Computed values

When Al2CS (space group Pna21) is calculated with the study of doping limits (r2SCAN, against HSE06's band edges), the p-type doping limit above the valence-band top is 1.12 eV and the n-type doping limit below the conduction-band bottom is 0.35 eV. When antifluorite Mg2Si is calculated with the study of doping limits (r2SCAN, against HSE06's band edges), the p-type doping limit above the valence-band top is -0.31 eV and the n-type doping limit below the conduction-band bottom is -0.67 eV. We ran the study of doping limits (r2SCAN+rVV10, against HSE06's band edges) on Cu2BeSiTe4 (space group I-4) and found that its p-type doping limit above the valence-band top is -0.17 eV, its n-type doping limit below the conduction-band bottom is 0.80 eV and its lower doping limit is -0.17 eV. We ran the study of doping limits (r2SCAN, against HSE06's band edges) on Ba4In6O13 (space group Iba2, orthorhombic) and found that its p-type doping limit above the valence-band top is 0.13 eV. When Sr3Al2O6 (space group R3c, rhombohedral) is calculated with the study of doping limits (r2SCAN, against HSE06's band edges), the p-type doping limit above the valence-band top is 1.62 eV. When Cd4ZnO5 (space group I4/m, tetragonal) is calculated with the study of doping limits (r2SCAN, against HSE06's band edges), the p-type doping limit above the valence-band top is 0.77 eV and the n-type doping limit below the conduction-band bottom is -1.56 eV. When GaOF (space group Pnma) is calculated with the study of doping limits (r2SCAN, against HSE06's band edges), the p-type doping limit above the valence-band top is 1.76 eV and the n-type doping limit below the conduction-band bottom is 0.68 eV. When CuHg2InS4 (space group I-42m, tetragonal) is calculated with the study of doping limits (r2SCAN, against HSE06's band edges), the p-type doping limit above the valence-band top is 0.47 eV and the n-type doping limit below the conduction-band bottom is -0.25 eV. We ran the study of doping limits (r2SCAN+rVV10, against HSE06's band edges) on Cd4BeTe5 (space group R3m, rhombohedral) and found that its p-type doping limit above the valence-band top is -0.25 eV and its n-type doping limit below the conduction-band bottom is 0.67 eV. When BiSiTe3 (space group R-3, rhombohedral) is calculated with the study of doping limits (r2SCAN+rVV10, against HSE06's band edges), the p-type doping limit above the valence-band top is -0.36 eV. When AgVTeO6 (space group P-31c, trigonal) is calculated with the study of doping limits (r2SCAN, against HSE06's band edges), the p-type doping limit above the valence-band top is 1.43 eV. When Y2MgTe4 (space group Imma, orthorhombic) is calculated with the study of doping limits (r2SCAN+rVV10, against HSE06's band edges), the p-type doping limit above the valence-band top is 0.46 eV and the n-type doping limit below the conduction-band bottom is -0.277 eV. When CuInTeS (space group Cc) is calculated with the study of doping limits (r2SCAN+rVV10, against HSE06's band edges), the p-type doping limit above the valence-band top is -0.20 eV and the n-type doping limit below the conduction-band bottom is 0.09 eV. We ran the study of doping limits (r2SCAN, against HSE06's band edges) on Ba2AgInO4 (space group P4/mmm) and found that its p-type doping limit above the valence-band top is 0.21 eV. When SnTa2O6 (space group Pnma, orthorhombic) is calculated with the study of doping limits (r2SCAN, against HSE06's band edges), the p-type doping limit above the valence-band top is 1.07 eV. We ran the study of doping limits (r2SCAN, against HSE06's band edges) on Hf7TiO16 (space group P-1, triclinic) and found that its p-type doping limit above the valence-band top is 0.96 eV.